Heusler V3Al(110) surface, 6.4 Å film by r²SCAN -> vacuum work function 4.62 eV
Ti2NbAl9(001) surface in Immm, No. 71, 5.7 Å film by r2SCAN+rVV10+SOC -> vacuum work function 4.47 eV
YAuSi(11-20) surface in P-6m2, No. 187, 4.3 Å film by r²SCAN -> vacuum work function 3.90 eV
TaV2Fe3(110) surface in P4/mmm, No. 123, 9.9 Å film by HSE06 -> vacuum work function 4.74 eV
Pt2SnBi in P-6m2, (11-20) surface, 8.5 Å film by AM05 -> vacuum work function 4.20 eV
TiV2Ir(110) surface in F-43m, No. 216, 8.5 Å film by r²SCAN -> vacuum work function 4.61 eV
PtTe(101) surface in P4_2/mmc, No. 131, 3.4 Å film by PBEsol -> vacuum work function 5.62 eV
Pt5Ni(010) surface in Cmmm, No. 65, 17.4 Å film by rMS-RPBEl -> vacuum work function 5.50 eV
MgY3Ir2RhZn2(010) surface in Amm2, No. 38, 18.5 Å film by PBEsol -> vacuum work function 3.03 eV
CaIrInGa2Al in Pmma, (001) surface, 14.2 Å film by r²SCAN -> vacuum work function 3.14 eV
Ti2Pd2Ag(100) surface in P4/mbm, No. 127, 3.7 Å film by optB88-vdW -> vacuum work function 4.40 eV
FePt5 in P-62m, (10-10) surface, 16.5 Å film by r2SCAN+rVV10 -> vacuum work function 5.30 eV